First-principles data

| formula | space group | system | functional | remark | result |
|---|---|---|---|---|---|
| the gas-phase ion-pair formation e⁻ + TaS2 → TaS⁺ + S⁻ + e⁻ | - | - | r2SCAN-D4//ωB97X-D3(BJ) | not checked against measurements; a ground state's spin is unsure | thermodynamic threshold energy at 0 K 10.77 eV |
| amorphous SiO2 with 4.1 OH per nm² | - | reaction [C4H12NSi]* + Ru(C6H6)(chd) → [C4H12NSi]Ru(C6H6)* + chd (Ru(C6H6)(chd) = (benzene)(1,3-cyclohexadiene)ruthenium) at a full inhibitor layer of bis(dimethylamino)dimethylsilane (bound by SiMe2(NMe2)2 + H* → SiC4H12N* + C2H7N; 2.1 per nm²), less one molecule per cell,, 1.45 nm² cell | r2SCAN+rVV10 | not checked against measurements; one patch of a glass that a learned potential made; the reference layer relaxed to a lower form; the slab has a lower form | reaction energy from the separated reactants to the separated products 2.27 eV |
| 4H-CSi | P6_3mc | Si_C, 4H polytype, charge +1, spin 1/2, on the quasi-cubic site of C, about C1 symmetry, nucleus: Si with 3 C at 1.85 to 1.88 Å and 1 Si at 2.20 Å, 2.2 Å from the atom with the most spin | HSE06 | - | Voronoi atomic spin population ρ 0.081 electrons; PAW-sphere s spin population of the atom 0.001 electrons; l = 1 component of the spin population in the atom's PAW sphere 0.039 electrons; d-orbital spin population in the atom's PAW sphere 0.012 electrons |
| gas-phase reaction TeH(SH) → TeH + SH | - | - | PBE0-D3(BJ) | - | Te-S bond length to the leaving ligand in the reactant 2.378 Å; total bond order to the leaving ligand (Wiberg-Mayer analysis) 1.01; relaxed force constant of the breaking bond 209 N/m; QTAIM charge of the leaving ligand in the reactant -0.28 e; vertical bond dissociation energy, electronic energy only 249 kJ mol⁻¹ |
| an antiparallel bilayer of HfS2 on ZrS2 midway between AbC AcB and AbC BaC stacking | - | sites lettered from the bottom, anions in capitals, strained to a common lattice | HSE06-D3(BJ) on r2SCAN+rVV10 geometries | not checked against measurements; sensitive to the layer spacing, which this method didn't relax | E_tot − E_tot(AbC AcB stacking) 20.10 meV per unit cell |
| Cu2O(100) slab with 5.6 bridge-bonded OH per nm² (native Cu oxide model) | - | reaction Mo(NMe2)4 → Mo(NMe2)3* + NMe2* (with further changes of bonds; Mo(NMe2)4 = tetrakis(dimethylamido)molybdenum), in-plane cell area 1.43 nm² | r2SCAN+rVV10 | not checked against measurements; other bonds change too | ΔE, separated reactants → adsorbed products -1.61 eV |
| tetragonal (P42/nmc) Hf0.5Zr0.5O2 co-doped with La on 6.25% and Si on 3.12% of the cation sites, with compensating vacancies on 1.56% of the O sites | - | stress-free, Zr15Hf14La2SiO63 SQS supercell, one configuration | HSE06 on r2SCAN+rVV10 geometries | not checked against measurements | HOMO energy relative to the polar Pca2_1 phase, anion-aligned -0.14 eV; CBM position referenced to the CBM of the polar Pca21 phase, using anion alignment 0.19 eV |
| monoclinic HfO2 | P21/c | Cr on Hf's site, charge -1, spin 3/2, about C1 symmetry, nucleus: Cr with 6 O at 1.92 to 2.23 Å, part of the defect and with the most spin | HSE06 | not checked against measurements | ⁵³Cr quadrupole coupling constant 5.13 MHz; η_Q 0.32 |
| C-for-N substitution at the (10-10) 180° domain wall of wurtzite-structure AlN | - | IDB* (zigzag) domain wall, total defect charge q = -1, one per 185 Å² of wall area, no bowing or kinks during wall motion | r2SCAN+rVV10 | not checked against measurements; uncorrected for its images' field, which can attract the wall | E_b (wall step through the defect, easier direction) 5.689 eV; barrier to the wall stepping through the defect in the less favorable direction 5.778 eV; overall energy barrier for the domain wall to pass the defect, easier direction 6.067 eV; maximum cumulative energy rise as the domain wall passes the defect, harder direction 6.089 eV |
| SiH3SiH2SiH2 adsorbed on Ru/Si-terminated CsCl-type RuSi(110) | - | - | RPBE//rev-vdW-DF2 | the same calculation in rev-vdW-DF2 missed its lab check; an adsorbate has partly split | formation energy w.r.t. SiH4(g) + H2(g) -1.91 eV |
| dimerized Si(100) (2×1) fully covered by NH2/H pairs, one per dimer, with the NH2 groups in line along one side of the row | - | Cl atom (bonded to Si of the surface) of reacted Cl2 (split into Cl (on Si) and Cl (with no bond to the surface)), areal coverage of 0.85 per square nanometer | r2SCAN ΔSCF on r2SCAN+rVV10 geometries | other products may be lower | chlorine 2p3/2 ionisation energy referred to the adsorbate-free surface's vacuum level after calibration against a single measured line 203.39 eV |
| gaseous YBr3 | - | name: yttrium tribromide | ωB97X-D3(BJ) | - | r(Y-Br) (center to ligand) 2.573 Å; Br-Y-Br bond angle 120 ° |
| alpha-Al2O3 | R-3c | N on O's site next to N on O's site, charge 0, atom: N with 1 N at 1.72 Å and 4 Al at 1.89 to 2.18 Å, part of the defect | PBEsol ΔSCF on r2SCAN geometries | such values missed their lab check | N 1s core-level shift with respect to N_O in the -1 charge state 2.91 eV |
| bare Cu(111) slab | - | reaction HfCp(NMe2)3 → Hf(C5H5)(NMe2)2* + NMe2* (HfCp(NMe2)3 = (cyclopentadienyl)tris(dimethylamido)hafnium) at a full inhibitor layer of 2,2,6,6-tetramethyl-3,5-heptanedione (enol) (bound by Hthd → C11H19O2* + ½ H2; 1.3 per nm²), A = 1.48 nm², P = 10 Pa | transition-state theory on optB88-vdW//r2SCAN+rVV10 | not checked against measurements; an unconfirmed saddle; the inhibitors move aside, over an unknown barrier; the product can fall back, so it assumes a further step that takes 1 s; with estimated vibrations | lg(r_net / s⁻¹) per site, competing pathways excluded, T = 150 °C -28.8; lg(r_net / s⁻¹) per site, competing pathways excluded, T = 250 °C -26.6; lg(r_net / s⁻¹) per site, competing pathways excluded, T = 350 °C -25.0 |
| amorphous oxide with a metal composition of In:Ga:Zn = 5:1:3 | - | O atom (bonded to 2 In and 1 Ga; to 2 In, 1 Ga and 1 Zn without the defect; 1.57 Å from the defect) at interstitial H (charge +1; as a hydroxyl; nearest metals Zn at 2.2 Å, Ga at 2.5 Å, In at 2.7 Å, In at 2.7 Å and In at 2.7 Å) | HSE06 on r2SCAN geometries | such values missed their lab check; a learned potential made the glass; the structure isn't a minimum in HSE06 | ¹⁷O QCC (C_Q) 3.81 MHz |
| formation of 2 CH* from C2H2* on Rh(111) at a precoverage of 6.0 CO nm⁻² | - | slab cell with a surface area of 1.01 nm² | optB88-vdW//rev-vdW-DF2 | the same calculation in rev-vdW-DF2 missed its lab check on clean surfaces' barriers; the clean surface's value is doubtful | TS energy shift, covered minus clean surface, gas-referenced 0.03 eV |